Calculated properties

crystal & symmetry & case & functional & remark & result \\
\hline
AcHgO6I & P312, trigonal & +1% isotropic strain within the (10-10) plane & DFT (PBEsol) & - & average high-frequency dielectric constant 4.250; zero-frequency electronic refractive index (directional average) 2.062 \\
La2Co5PtAl4 & Cmmm, orthorhombic & - & DFT (PBEsol) & - & magnetization M 0.03 μ_B/atom \\
Ga3Al3P2Sb4 & P3m1, trigonal & uniaxial [11-20] strain of +0.75% & HSE06 hybrid DFT & doubtful: the k-mesh, or the interpolation on it, may be too coarse & E_strained − E_unstrained 0.585 meV atom⁻¹; tension-positive uniaxial stress 0.919 GPa \\
Fe5MoGe2 & P-4m2, tetragonal & - & HSE06 hybrid DFT & - & near-Fermi-level density of states (DOS, window half-width ≈ 0.4 eV) 0.350 states/eV per atom; spin polarization around the Fermi energy 6.84 %; maximum site-projected spin moment 3.183 μB \\